Calculated properties

Task: estimate the Stillinger-Weber (force field) result for orthorhombic Cd$_2$ZnS$_2$Se [Imm2] (-2.4% uniaxial strain along [010]).
Answer: cell volume per atom 23.8 A^3/atom

Experiment gives unstrained Fe3Ga (Fm-3m) an ordered moment of 2.18 μB (for Fe, 298 K, site D).
Task: estimate the DFT-PBE result for L12 Fe3Ga [Pm-3m] (+1.5% biaxial strain in the (001) plane, other dimensions held).
Answer: density of states within about 0.2 eV of the Fermi energy 0.463 states/eV per atom, average band velocity magnitude at E$_F$ 2.746 10⁵ m/s, spin polarization near E$_F$ -33.53 % and maximum local spin moment 2.406 μB

Task: estimate the rev-vdW-DF2 result for orthorhombic PdSbI [Pca2$_1$].
Answer: formation energy from the elements -0.30 eV per atom

Q: What does MACE-MPA-0 (machine-learned potential) give for monoclinic PdPtGeSi [Pm]?
A: The cell volume per atom is 15.8 A^3/atom.